1. InGaZnO4 (P2/m), F on O's site, Ga and Zn ordered in rows, charge +1, on the O site with 1 Zn at 1.98 Å and 3 In at 2.15 to 2.17 Å, atom: In with 5 O at 2.12 to 2.21 Å and 1 F at 2.31 Å, 2.3 Å from the defect: PBEsol ΔSCF on r2SCAN geometries (remark: such values missed their lab check, which had only other elements) In 3d core-level shift relative to the same site in the perfect crystal 0.60 eV, In 3d binding energy minus its site-averaged value in the defect-free lattice 0.58 eV